First-principles data

| Formula | Symmetry | Case | Functional | Remark | γ_surf [J/m²] |
|---|---|---|---|---|---|
| LaO (lanthanum monoxide) | Fm-3m, no. 225 | (110)-oriented surface, 10.8 Å film | RPBE | doubtful: it includes the strain energy of another functional's geometry | 1.0 |
| In5P2As3 | R3m, no. 160 | (11-20)-oriented surface, 4.3 Å film | r²SCAN | doubtful: it includes the strain energy of another functional's geometry | 0.5 |
| Li4PH | I4_1/a, no. 88 | (001)-oriented surface, 12.1 Å film | GGA-PBEsol | - | 0.7 |
| FeB-type TiSi | Pnma | (100) surface, 6.5 Å film | PET-OMat-S (machine-learned potential) | - | 2.3 |
| Ga3AsN2 | Cmc2_1, no. 36 | (110)-oriented surface, 10.3 Å film | r²SCAN | - | 0.9 |
| FeCo2 | Cmcm, no. 63 | (001)-oriented surface, 10.2 Å film | vdW-DF-cx | doubtful: it includes the strain energy of another functional's geometry | 2.8 |
| orthorhombic BaI2 | Pnma | (001) surface, 10.6 Å film | SevenNet-0 (machine-learned potential) | - | 0.0 |
| Ca2NH | P-3m1 | (10-10) surface, 12.0 Å film | vdW-DF-C09 | - | 1.2 |
| NaBiSSe | R3m, no. 160 | (11-20)-oriented surface, 8.2 Å film | PET-MAD-S 1.6 (machine-learned potential) | - | 0.4 |
| LaCo2Ge | R-3m, no. 166 | (11-20)-oriented surface, 6.1 Å film | vdW-DF | doubtful: it includes the strain energy of another functional's geometry | 1.3 |
| MgCd3Se2Te2 | P3m1, no. 156 | (11-20)-oriented surface, 4.5 Å film | GGA-PBEsol | doubtful: it includes the strain energy of another functional's geometry | 0.3 |
| Hf3Zr2N5 | C2/m, no. 12 | (100)-oriented surface, 4.7 Å film | GGA-PBE | - | 2.5 |
| TiNbO4 | I-4m2, no. 119 | (100)-oriented surface, 3.9 Å film | GGA-PBEsol | - | 0.6 |
| CaGa2 | P63/mmc | (10-10) surface, 15.7 Å film | GGA-PBE | - | 1.2 |
| cubic BAs | F-43m | (110) surface, 11.8 Å film | PET-MAD-S 1.6 (machine-learned potential) | - | 1.6 |
| Y2ScInN4 | R-3m | (11-20) surface, 6.7 Å film | PET-OMAD-S (machine-learned potential) | - | 2.0 |